AsCsSZr [R3m, No. 160] / HSE06 / calculated minimum vertical gap between the valence and conduction bands: 1.68 eV / crystallographic density D$_x$: 5.02 g/cc / decomposition energy ΔE$_d$ (compound minus competing phases): 117 meV atom⁻¹
CsKPt [P63/mmc] / r²SCAN+rVV10 / average volume per atom: 32 Å³ per atom
Ca$_2$CdS$_3$ [P$\bar{3}$m1, No. 164] / HSE06 / calculated minimum vertical gap between the valence and conduction bands: 3.92 eV
MoNiSi [Pnma, No. 62] / r2SCAN / total magnetic moment per atom: 0.0 μ_B/atom
P$_4$S$_5$ (tetraphosphorus pentasulfide) [P1, No. 1] / r²SCAN+D4 / total magnetic moment per atom: 0.0 μ_B/atom
BrCl$_4$K$_2$Ni [P4/mmm, No. 123] / r²SCAN+U+rVV10 / maximum on-site magnetic moment: 1.02 Bohr magnetons / net magnetization: 0.00 T / energy gain of the FM state over the most stable alternative spin configuration: -58 meV per magnetic atom
CaPdSn [Pnma, No. 62] / r2SCAN / average volume per atom: 23 Å³ per atom
FeLiO$_6$Si$_2$ [C2/c, No. 15] / PBE / crystallographic density D$_x$: 3.25 g/cc / decomposition energy ΔE$_d$ (compound minus competing phases): 48 meV atom⁻¹ / cohesive energy: 5.73 eV per atom
LiSbO$_3$ (lithium antimonate) [R3c, No. 161] / HSE06 / calculated E$_g$: 3.8 eV
CuGdP$_3$Zn$_2$ [P6$_3$/mmc, No. 194] / r2SCAN (remark: the magnetic order is undecided) / total magnetic moment per atom: 1.0 μ_B/atom
Mn$_2$O$_3$ (manganese sesquioxide) [Immm, No. 71] / r²SCAN+U / crystallographic density D$_x$: 4.93 g/cc / decomposition energy ΔE$_d$ (compound minus competing phases): 95 meV atom⁻¹ / N(E$_F$): 0.23 per eV per atom [observed: Mn2O3 (phase not stated): density = 4.8 g/cm³]
CrCsF$_7$Zr [Amm2, No. 38] / r²SCAN+U / crystallographic density D$_x$: 4.19 g/cc